Q: What does r2SCAN+rVV10 give for individual Ga atom on free-standing graphene with a pore-6 defect (six atoms of one ring removed), its 6 edge atoms each decorated with a single F (where the atom settles on the sheet)?
A: The Bader charge of Ga is 0.67 e, the Hirshfeld moment of Ga is 0.10 μB, the net spin moment is 1 μB and the shortest Ga-C distance is 2.26 Å.

Task: estimate the hybrid DFT (HSE06) result for the H(i)–Mg(Ti) complex in tetragonal strontium titanium trioxide (charge 0, spin 1/2, about C1 symmetry, nucleus: Sr with 12 O at 2.61 to 2.92 Å, 2.81 Å from the atom with the most spin) (remark: this charge is never the stable one; some of the distortion may be the host's own; the isotropic part lacks core polarization).
Answer: principal ⁸⁷Sr hyperfine value (smallest in size) 2.77 MHz, principal ⁸⁷Sr hyperfine value (middle in size) 3.50 MHz and principal ⁸⁷Sr hyperfine value (largest in size) 3.68 MHz

Q: What does r2SCAN+rVV10 give for the reaction Hf(CH3)2* + 2 F* → Hf vacancy + HfF2(CH3)2(g) at a top Hf atom (originally bonded to 6 F) on HfF4(-111) (1.78 nm² supercell) (remark: not checked against measurements)?
A: The desorption energy of the etch product is 2.75 eV.

Q: What does r2SCAN+rVV10 give for the band of the C-C stretch of CH bonded to two C and Mo (mixed with the bend of CH bonded to two C and two Mo; the highest in wavenumber of 3 such; 2 modes per cell) at the reacting site after the step aniline → NHPh* + H* (aniline dissociates at a bond to H) on bare Mo(110) (1.1 nm² cell) (remark: the product may have lower forms)?
A: The mean length of the stretching bonds is 1.446 Å, the Cartesian force constant between the bond's two atoms (along the bond) is 24.4 eV/Å² and the share of the named motion in the band is 41 %.

Q: What does DD-PBE0 on HSE06 geometries give for the Zr(Si)–Sn(Si) complex in quartz (silicon(IV) oxide) [No. 154] (charge +1, spin 1/2, about C1 symmetry, nucleus: O with 1 Si at 1.61 Å and 1 Zr at 1.89 Å, 2.55 Å from the atom with the most spin)?
A: The isotropic ¹⁷O hyperfine coupling a is -6.56 MHz, the axial ¹⁷O hyperfine coupling b (A∥ = a + 2b) is -4.54 MHz, the quadrupole coupling eQVzz/h of ¹⁷O is -2.93 MHz and the net spin on the atom (in its Voronoi cell) is 0.022 electrons.

Q: What does HSE06 on r2SCAN geometries give for an O atom (bonded to 1 In, 1 Ga and 1 Zn; 3.83 Å from the defect) at an O vacancy holding one H (charge +1; as H on metal; the missing O was bonded to 1 In, 1 Ga and 2 Zn; nearest metals Zn at 1.9 Å, Zn at 2.0 Å, Ga at 2.4 Å, In at 2.4 Å and Zn at 2.9 Å) in non-crystalline In–Ga–Zn oxide with [In]:[Ga]:[Zn] = 1:3:6 (remark: such values missed their lab check; a learned potential made the glass)?
A: The quadrupole coupling C_Q of ¹⁷O is 5.55 MHz.

Task: estimate the rev-vdW-DF2 result for a PtSe2 monolayer on a polar CuBiP2S6 monolayer (√3×√3 overlayer rotated by 30° on a 1×1 polar layer strained to match it, the polar layer's out-of-plane polarization pointing away from PtSe2, which sits on the face lacking Cu) (remark: not checked against measurements).
Answer: electrostatic potential step (vacuum above minus below) -0.326 V

Q: What does harmonic transition-state theory on rev-vdW-DF2 give for the reaction NiCp(NO)* → Ni(NO)* + (Cp)* on Ni-terminated δ-Ni2Si(100) (axes b < a < c) precovered with 13.4 Si per nm² (supercell area of 1.05 nm²) (remark: this method missed its lab check on clean surfaces' barriers; the barrier may be too high, as the path starts above the reactants' lowest state; the surface itself rearranges; DFT didn't follow the whole path; may be too fast, as any rise to the separated fragments isn't counted)?
A: The log10 of the reaction probability per collision from the gas (300 °C) is 0.0.